First-principles data

Compound & Case & Theory & Remark & Result \\
\hline
F + F system (two neutral atoms in free space) & lowest electronic state found, relative to the separated-atom limit & scalar-relativistic LDA & not checked against measurements & interaction potential at an internuclear distance of 0.3 Å 857.1 eV; interaction potential at an internuclear distance of 0.35 Å 592.6 eV; interaction potential at an internuclear distance of 0.4 Å 413.9 eV; interaction potential at an internuclear distance of 0.45 Å 292.0 eV; interaction potential at an internuclear distance of 0.5 Å 207.5 eV; interaction potential at an internuclear distance of 0.6 Å 106.0 eV \\
Li–Ru pair (neutral atoms, isolated) & lowest electronic state found, relative to the separated-atom limit & scalar-relativistic r2SCAN & not checked against measurements & interaction potential at an internuclear distance of 1.4 Å 3.459 eV; interaction potential at an internuclear distance of 1.5 Å 2.077 eV; interaction potential at an internuclear distance of 1.6 Å 1.111 eV; interaction potential at an internuclear distance of 1.8 Å -0.187 eV; interaction potential at an internuclear distance of 2 Å -1.013 eV \\